formula; case; method; remark; result
the transition state of the gas-phase reaction HN(CH3)2 + cyclo[NHSiH2NHSiH2] → CH3N(CH3)SiH2NHSiH2NH2; "singlet path; second reactant: a molecular model of a silazane ring of two Si; surface modeled: silicon nitride"; ωB97X-D3(BJ); -; "d(Si–N) of the forming bond 1.86 Å; Mayer bond order of the forming Si-N bond 0.74"
solid Li8(OtBu)8; I-4 molecular crystal with 1 formula unit in the primitive unit cell; r2SCAN+rVV10//rev-vdW-DF2; "the same calculation in rev-vdW-DF2 missed its lab check on differences between like compounds; melting and decomposition are ignored; the crystal's structure is less sure, from a coarse mesh"; "base-10 logarithm of the vapor pressure in Pa at 25 °C -11.6; base-10 logarithm of the vapor pressure in Pa at 200 °C -0.2; base-10 logarithm of the vapor pressure in Pa at 250 °C 1.7; base-10 logarithm of the vapor pressure in Pa at 300 °C 3.2; equilibrium sublimation temperature at p = 1 Torr 536 K"